Simulation summary

harmonic transition-state theory on RPBE//rev-vdW-DF2 gives the reaction Ni(EtCp)2* → Ni(cyclo[C(CHCH3)CHCHCHCH])(EtCp)* + H* on Al/Ni-terminated NiAl(110) precovered with 7.3 CH3 per nm² (periodic surface cell of 1.64 square nanometres) (remark: may be too fast, as any rise to the separated fragments isn't counted) a log10 γ (reaction probability per gas-phase collision with the surface, no blocking by the layer, 300 °C) of -26.7. HSE06 hybrid DFT gives N on O's site next to Sc on Zr's site in monoclinic ZrO2 (space group P21/c) (charge +1, spin 1/2, on the O site with 3 Zr at a mean 2.09 Å, about C1 symmetry, nucleus: O with 2 Zr at 2.03 to 2.12 Å and 1 Sc at 2.12 Å, 2.65 Å from the atom with the most spin) a p-projected spin magnetization within the atom's PAW sphere of 0.016 electrons. LAK with a full core hole on r2SCAN geometries predicts that the mean spectrum of 8 random O atoms in amorphous InGaZnO4 of low density (4.75 g/cm³) (defect-free, quenched sample 7, 1 eV broadening, energy scale calibrated to ZnO's measured peak) (remark: not checked against measurements; a learned potential made the glass) has a peak photoabsorption cross section in the single-peaked O K-edge spectrum of 0.96 Mb. r2SCAN ΔSCF gives a Ga atom (neighbours O at 1.82, 1.85, 1.90 and 1.90 Å; nearest metal Ga at 3.11 Å; 2.47 Å from the defect) at interstitial H (charge +1; as a hydroxyl; nearest metals Ga at 2.3 Å, Ga at 2.5 Å, Ga at 2.6 Å, Ga at 3.0 Å and Ga at 3.2 Å) in amorphous oxide of In and Ga in the atomic ratio 1:5 (remark: not checked against measurements; a learned potential made the glass; without the cell's charged background, about 0.2 eV higher per unit of positive charge) a Ga 2p core-level shift (CLS) from the mean Ga binding energy in the pristine film of 0.29 eV. r2SCAN+rVV10 gives an N atom (in C9H24N3Zr; bonded to 2 C and Zr; N-C 1.45 Å, N-Zr 2.03 Å; one of 2 alike) of the adsorbed product of the step O-H* + Zr(NEtMe)4 → O-Zr(NEtMe)3* + HNEtMe on Ta2O5 (amorphous, 4.7 surface OH per nm²) (adsorption density 0.79 nm⁻²) (remark: one small patch, and a learned potential made the glass; the surface is metastable, as it has a lower form; the product may have lower forms) a vertical position with respect to the top non-H surface atom prior to adsorption of 0.9 angstrom. HSE06 hybrid DFT predicts that the point defect Ce_Ti in tetragonal perovskite BaTiO3 (remark: the perfect host is probably unstable at 0 K; this charge state isn't settled) has a shortest Ce–O separation, defect charge +1 of 2.14 angstrom, a Ce displacement from the ideal lattice site, charge state +1 of 0.09 angstrom, a shortest Ce–O separation, defect charge 0 of 2.15 angstrom and a Ce displacement from the ideal lattice site, charge state 0 of 0.09 angstrom. LAK on r2SCAN geometries predicts that H-doped In2O3 (Ia-3, 4.8×10²⁰ cm⁻³, 1.04% of O sites substituted) (periodically doped with neutral impurities, r2SCAN cell parameters from before doping, excluding SOC) (remark: not checked against measurements) has a relative band velocity at EF (doped/undoped, with the dopant-array band-folding correction) of 0.95, a Bloch character of the unfolded band at the Fermi energy of 96 %, a relative H weight in the band's Fermi-surface states of 0.5 % and a projected weight of the undoped band on the atom to be replaced, at the Fermi surface of 0.4 %. RPBE on r2SCAN geometries gives Ga at an Ru site in a-Ru37Ta37N26 (avg. over sites) (remark: not checked against measurements; a learned potential made the glass; some hops differ from the host atom's; only 1 site gave a value; sites were chosen for an easy hop of the host's atom) a binding energy to a neighboring Ru vacancy (positive = attractive) of -0.44 eV. transition-state theory on r2SCAN+rVV10 gives an adsorbed Pt monomer on ML 1T-HfSe2 (remark: this method missed its lab check on barriers) a hop frequency per pathway in the easiest direction at 25 °C of 140 s⁻¹, a hop frequency per pathway in the easiest direction at 100 °C of 16000 s⁻¹, a hop frequency per pathway in the easiest direction at 250 °C of 3.4e+06 s⁻¹ and a hop frequency per pathway in the easiest direction at 400 °C of 6.7e+07 s⁻¹. r2SCAN+rVV10 predicts that the band of the Si-O stretch of OH bonded to Si (mixed with the bend of OH bonded to Si; motion of the slab's own bonds; the lower in wavenumber of 2 such; 2 modes per cell) at the reacting site before the step B-O-H* + Hf(NMe2)4 → B-O-Hf(NMe2)3* + HNMe2 (earlier: BCl3 binds at O-H and loses Cl as HCl, then H2O replaces the grafted group's Cl with OH, releasing HCl (twice)) on α-cristobalite SiO2(101) with 4.9 single silanols per nm² (1.6 nm² cell) (remark: not checked against measurements) has an IR intensity per cell from the dynamic dipole normal to the surface of 160 km/mol. LAK on r2SCAN geometries predicts that GaAlAs2 in the P-4m2 structure with 3.12% substitution of Ga by Zn (3.4×10²⁰ cm⁻³) (ordered alloy, periodically repeated neutral dopants, lattice constants fixed at the undoped r2SCAN values, no SOC) (remark: the same calculation in HSE06 missed its lab check) has a theoretical bandgap shift upon doping, measured between the host-like band edges of -0.023 eV. DFT (PBEsol) gives the P21/c monoclinic phase of Hf0.5Zr0.5O2 with Eu dopants at 12.5% of cation sites and charge-neutralizing O vacancies at 3.12% of sites (zero external stress, random alloy modelled by one Hf14Zr14Eu4O62 SQS) (remark: not checked against measurements) a mean electronic dielectric constant of 5.00. r2SCAN on HSE06 geometries predicts that Co on Al's site in α-Al2O3 (space group R-3c) (charge -2, spin 1, about C3 symmetry, nucleus: Al with 6 O at 1.78 to 2.00 Å, 3.56 Å from the atom with the most spin, mean of 3 alike) (remark: the isotropic part lacks core polarization) has an a_iso(²⁷Al) of 1.02 MHz and a ²⁷Al dipolar hyperfine coupling b (A∥ = a_iso + 2b) of 0.42 MHz. DD-PBE0 predicts that F on O's site in amorphous Ga-Zn oxide (Ga:Zn = 1:2) (at an O site originally bonded to Ga at 1.86 Å, Ga at 1.88 Å, Zn at 1.96 Å) (remark: a learned potential made the glass; not checked against measurements; one site in one model) has an incorporation energy of ½F2 into the O vacancy (initial charge 0, final charge +1, Fermi energy at the CBM, negative if exothermic) of -3.81 eV and an incorporation energy of ½F2 into the O vacancy (initial charge +2, final charge +1, Fermi energy at the CBM, negative if exothermic) of -5.92 eV. HSE06 on r2SCAN geometries gives a Zn atom (neighbours O at 1.83, 1.88 and 1.99 Å; nearest metal Zn at 2.88 Å; 2.19 Å from the defect) at an O vacancy (charge +2; the missing O was bonded to 2 In and 1 Zn; nearest metals In at 2.1 Å, Zn at 2.2 Å, In at 2.3 Å, Zn at 2.6 Å and Zn at 3.2 Å) in amorphous oxide of In and Zn in the atomic ratio 1:2 (remark: such values missed their lab check; a learned potential made the glass) a ⁶⁷Zn quadrupolar coupling constant C_Q of 51.3 MHz and an EFG asymmetry parameter η of 0.69. HSE06 on r2SCAN+rVV10 geometries gives w-ZnO:Mn with Mn at 4.17% of cation sites (stress-free, one Zn46Mn2O48 SQS, most favourable unconstrained ferroelectric reversal path identified in a cell of 48 f.u.) a theoretical band gap (at the transition state) of 1.76 eV.